Calculated properties

- AgAu2TeSe3I in #8: r²SCAN mean distance d_avg of the 2 nearest atoms from the I site 2.841 Å
- Mg2BN2I in #15: HSE mean distance d_avg of the 2 nearest atoms from the I site 2.919 Å